Within HSE, V_N near the Si₃N₄/Al₀.₂₅Ga₀.₇₅N interface on the polar faces of Al₀.₂₅Ga₀.₇₅N (5.3 Å into the amorphous Si3N4 from interface 2, the N face, (000-1), of Al0.25Ga0.75N against Si3N4, at a site bonded to 3 Si) (remark: one site in one model; one charge is only metastable; includes a wider rearrangement of the stack; a lower state of another sort isn't counted; this method missed its lab check; includes rebonding) is found to have an ε_vert(0→+1) − E_VBM(Al₀.₂₅Ga₀.₇₅N) of 1.25 eV, a reorganization energy in the final charge state, q = 0 → +1 of 3.31 eV and a total mass-weighted displacement, +1/0 of 18.7 amu^½ Å.